Within r2SCAN+U+rVV10 shifted to the HSE06 gap, rubidium nickel indium bromide (RbNiInBr6) (P312, No. 149) is found to have a refractive index at long wavelengths of 1.84, an electronic permittivity of 3.40, a refractive index at 589 nm of 1.90, a birefringence at long wavelengths of 0.038, a birefringence at 589 nm of 0.049 and a Abbe number of 22.
Within r2SCAN shifted to the HSE06 gap, Na2CuSi4O10 (P-1, No. 2) is found to have a refractive index at long wavelengths of 1.54, an electronic permittivity of 2.38, a refractive index at 589 nm of 1.55, a birefringence at long wavelengths of 0.040, a birefringence at 589 nm of 0.044 and a Abbe number of 70.
Within r2SCAN+rVV10 shifted to the HSE06 gap, Ga2TeSeS (Cc) is found to have a refractive index at long wavelengths of 2.63, an electronic permittivity of 6.89, a refractive index at 589 nm of 2.85, a birefringence at long wavelengths of 0.064, a birefringence at 589 nm of 0.098 and an onset of direct absorption at 1 per μm of 2.70 eV.
Within r2SCAN+rVV10 shifted to the HSE06 gap, InSbBr6 (C2, No. 5) is found to have a refractive index at long wavelengths of 2.21, an electronic permittivity of 4.87, a refractive index at 589 nm of 2.34, a birefringence at long wavelengths of 0.049, a birefringence at 589 nm of 0.057 and a Abbe number of 12.
Zn2(O2)F4 (C2/m, No. 12) was studied in r2SCAN+rVV10 shifted to the HSE06 gap, where its refractive index at long wavelengths equals 1.47, its electronic permittivity equals 2.17, its refractive index at 589 nm equals 1.48, its birefringence at long wavelengths equals 0.066, its birefringence at 589 nm equals 0.068 and its Abbe number equals 65.
C3H6Br2Cu2N6 (P21/m, No. 11) was studied in r2SCAN+rVV10 shifted to the HSE06 gap, where its refractive index at long wavelengths equals 1.87, its electronic permittivity equals 3.48, its refractive index at 589 nm equals 1.91, its birefringence at long wavelengths equals 0.214, its birefringence at 589 nm equals 0.231 and its Abbe number equals 28.
Within r2SCAN+rVV10 shifted to the HSE06 gap, ordered BaSe0.5S0.5 (R3m, No. 160) is found to have a refractive index at long wavelengths of 2.16, an electronic permittivity of 4.67, a refractive index at 589 nm of 2.27, a birefringence at long wavelengths of 0.062, a birefringence at 589 nm of 0.083 and a Abbe number of 13.
cesium thallium arsenide (CsTlAs) (C2/m, No. 12) was studied in r2SCAN+rVV10 shifted to the HSE06 gap, where its refractive index at long wavelengths equals 3.50, its electronic permittivity equals 12.2, its refractive index at 589 nm equals 2.71, its birefringence at long wavelengths equals 1.587, its birefringence at 589 nm equals 0.877 and its onset of direct absorption at 1 per μm equals 0.78 eV.
potassium sodium cobalt bromide (KNaCo2Br8) (P1, No. 1) was studied in r2SCAN+U+rVV10 shifted to the HSE06 gap, where its refractive index at long wavelengths equals 2.03, its electronic permittivity equals 4.10, its refractive index at 589 nm equals 2.58, its birefringence at long wavelengths equals 0.028, its birefringence at 589 nm equals 0.402 and its onset of direct absorption at 1 per μm equals 2.10 eV.
Within r2SCAN+rVV10 shifted to the HSE06 gap, ordered RbI0.2Br0.8 (Immm, No. 71) is found to have a refractive index at long wavelengths of 1.63, an electronic permittivity of 2.64, a refractive index at 589 nm of 1.65, a birefringence at long wavelengths of 0.001, a birefringence at 589 nm of 0.002 and a Abbe number of 35.
sodium ytterbium manganese oxide (NaYbMnO3) (Cmcm, No. 63) was studied in r2SCAN+U shifted to the HSE06 gap, where its refractive index at long wavelengths equals 1.83, its electronic permittivity equals 3.36, its refractive index at 589 nm equals 1.91, its birefringence at long wavelengths equals 0.106, its birefringence at 589 nm equals 0.139 and its Abbe number equals 9.7.
Pr3NbO4Cl6 (P63/m, No. 176) was studied in r2SCAN shifted to the HSE06 gap, where its refractive index at long wavelengths equals 1.98, its electronic permittivity equals 3.93, its refractive index at 589 nm equals 2.02, its birefringence at long wavelengths equals 0.056, its birefringence at 589 nm equals 0.063 and its Abbe number equals 34.
Within r2SCAN+rVV10 shifted to the HSE06 gap, C11H19NO6 (P-1, No. 2) is found to have a refractive index at long wavelengths of 1.59, an electronic permittivity of 2.53, a refractive index at 589 nm of 1.60, a birefringence at long wavelengths of 0.069, a birefringence at 589 nm of 0.072 and a Abbe number of 67.
Within r2SCAN+rVV10 shifted to the HSE06 gap, cesium copper bromide (Cs3CuBr5) (Ibam, No. 72) is found to have a refractive index at long wavelengths of 1.79, an electronic permittivity of 3.21, a refractive index at 589 nm of 1.65, a birefringence at long wavelengths of 0.040, a birefringence at 589 nm of 0.233 and an onset of direct absorption at 1 per μm of 1.72 eV.
Within r2SCAN shifted to the HSE06 gap, calcium cobalt hydride (Ca2CoH5) (I4mm, No. 107) is found to have a refractive index at long wavelengths of 2.46, an electronic permittivity of 6.04, a refractive index at 589 nm of 2.62, a birefringence at long wavelengths of 0.394, a birefringence at 589 nm of 0.469 and an onset of direct absorption at 1 per μm of 1.47 eV.
C15H16O2S2 (P-1, No. 2) was studied in r2SCAN+rVV10 shifted to the HSE06 gap, where its refractive index at long wavelengths equals 1.82, its electronic permittivity equals 3.31, its refractive index at 589 nm equals 1.87, its birefringence at long wavelengths equals 0.315, its birefringence at 589 nm equals 0.374 and its Abbe number equals 20.
BaH(OH) (P4/nmm, No. 129) was studied in r2SCAN shifted to the HSE06 gap, where its refractive index at long wavelengths equals 1.85, its electronic permittivity equals 3.43, its refractive index at 589 nm equals 1.90, its birefringence at long wavelengths equals 0.022, its birefringence at 589 nm equals 0.024 and its Abbe number equals 27.
LaS2Br2 (C2/m) was studied in r2SCAN+rVV10 shifted to the HSE06 gap, where its refractive index at long wavelengths equals 2.00, its electronic permittivity equals 4.01, its refractive index at 589 nm equals 2.12, its birefringence at long wavelengths equals 0.122, its birefringence at 589 nm equals 0.201 and its onset of direct absorption at 1 per μm equals 2.44 eV.
Within r2SCAN+U shifted to the HSE06 gap, Ca3Cu2Ni(PO4)4 (P21, No. 4) is found to have a refractive index at long wavelengths of 1.68, an electronic permittivity of 2.81, a refractive index at 589 nm of 1.70, a birefringence at long wavelengths of 0.065, a birefringence at 589 nm of 0.075 and a Abbe number of 40.
BaCaSnSb2 (Cmc21) was studied in r2SCAN+rVV10 shifted to the HSE06 gap, where its refractive index at long wavelengths equals 4.55, its electronic permittivity equals 20.7, its refractive index at 589 nm equals 3.88, its birefringence at long wavelengths equals 1.675, its birefringence at 589 nm equals 1.829 and its onset of direct absorption at 1 per μm equals 0.35 eV.
Within r2SCAN+rVV10 shifted to the HSE06 gap, C7H10N6O8 (C2/c, No. 15) is found to have a refractive index at long wavelengths of 1.68, an electronic permittivity of 2.82, a refractive index at 589 nm of 1.70, a birefringence at long wavelengths of 0.317, a birefringence at 589 nm of 0.337 and a Abbe number of 40.
Within r2SCAN shifted to the HSE06 gap, Ca4Al6PoO12 (I-43m, No. 217) is found to have a refractive index at long wavelengths of 1.75, an electronic permittivity of 3.06, a refractive index at 589 nm of 1.80, a Abbe number of 20, an onset of direct absorption at 1 per μm of 3.72 eV and a computed onset above band gap of 0.03 eV.
Within r2SCAN+rVV10 shifted to the HSE06 gap, IrSe2F (R3m, No. 160) is found to have a refractive index at long wavelengths of 2.97, an electronic permittivity of 8.84, a refractive index at 589 nm of 3.48, a birefringence at long wavelengths of 0.681, a birefringence at 589 nm of 1.064 and an onset of direct absorption at 1 per μm of 2.46 eV.
Within r2SCAN shifted to the HSE06 gap, Na4Au2SbP (Amm2, No. 38) is found to have a refractive index at long wavelengths of 3.49, an electronic permittivity of 12.2, a refractive index at 589 nm of 3.12, a birefringence at long wavelengths of 1.534, a birefringence at 589 nm of 2.331 and an onset of direct absorption at 1 per μm of 1.05 eV.
Within r2SCAN shifted to the HSE06 gap, cesium gold fluoride (Cs2AuF6) (C2/m, No. 12) is found to have a refractive index at long wavelengths of 1.68, an electronic permittivity of 2.82, a refractive index at 589 nm of 1.72, a birefringence at long wavelengths of 0.079, a birefringence at 589 nm of 0.115 and an onset of direct absorption at 1 per μm of 2.68 eV.
Within r2SCAN shifted to the HSE06 gap, yttrium sulfide (Y2S3) (P21/m, No. 11) is found to have a refractive index at long wavelengths of 2.48, an electronic permittivity of 6.13, a refractive index at 589 nm of 2.64, a birefringence at long wavelengths of 0.027, a birefringence at 589 nm of 0.035 and an onset of direct absorption at 1 per μm of 2.61 eV.
lithium yttrium bismuth sulfide (Li2YBiS4) (P2/m, No. 10) was studied in r2SCAN shifted to the HSE06 gap + spin-orbit coupling, where its refractive index at long wavelengths equals 2.74, its electronic permittivity equals 7.52, its refractive index at 589 nm equals 3.09, its birefringence at long wavelengths equals 0.148, its birefringence at 589 nm equals 0.235 and its onset of direct absorption at 1 per μm equals 2.46 eV.
Within r2SCAN+rVV10 shifted to the HSE06 gap, strontium cadmium bismuth arsenide (Sr2CdBiAs) (Cmc21, No. 36) is found to have a refractive index at long wavelengths of 3.28, an electronic permittivity of 10.8, a refractive index at 589 nm of 3.98, a birefringence at long wavelengths of 0.139, a birefringence at 589 nm of 0.357 and an onset of direct absorption at 1 per μm of 1.02 eV.
Within r2SCAN+U shifted to the HSE06 gap, barium lanthanum molybdenum oxide (Ba2LaMoO6) (C2/m, No. 12) is found to have a refractive index at long wavelengths of 2.19, an electronic permittivity of 4.79, a refractive index at 589 nm of 2.27, a birefringence at long wavelengths of 0.062, a birefringence at 589 nm of 0.076 and an onset of direct absorption at 1 per μm of 3.11 eV.
potassium magnesium hydride (K4MgH6) (P4/mnc, No. 128) was studied in r2SCAN shifted to the HSE06 gap, where its refractive index at long wavelengths equals 1.62, its electronic permittivity equals 2.61, its refractive index at 589 nm equals 1.66, its birefringence at long wavelengths equals 0.010, its birefringence at 589 nm equals 0.011 and its Abbe number equals 19.
Ba2Ca(VO)2(PO4)4 (Pc, No. 7) was studied in r2SCAN shifted to the HSE06 gap, where its refractive index at long wavelengths equals 1.85, its electronic permittivity equals 3.44, its refractive index at 589 nm equals 1.92, its birefringence at long wavelengths equals 0.041, its birefringence at 589 nm equals 0.061 and its Abbe number equals 16.
Within r2SCAN+rVV10 shifted to the HSE06 gap, C10H8F6N8O (Cc) is found to have a refractive index at long wavelengths of 1.67, an electronic permittivity of 2.77, a refractive index at 589 nm of 1.70, a birefringence at long wavelengths of 0.338, a birefringence at 589 nm of 0.376 and a Abbe number of 28.